Computed values

Task: estimate the GGA-PBE result for an YSc2In2N5(110) slab (I4mm) (t_film = 9.4 Å).
Answer: E_surf 0.8 J m-2

Q: What does GGA-PBEsol give for the (100) surface of V3B4 (Immm) (7.4 Å film)?
A: The E_surf is 4.1 J m-2.